Simulation summary

With DFT (LDA), we obtain for SnI2 in P-3m1 a computed bandgap of 1.56 eV. As measured, SnI2 (C2/m) has a band gap of 2.4 eV.

With WC, we obtain for the (11-20) surface of Ga2CO in R3m (6.6 Å film) (remark: doubtful: the gap is so narrow that the bands may be crossed or inverted) a computed bandgap of 0.12 eV.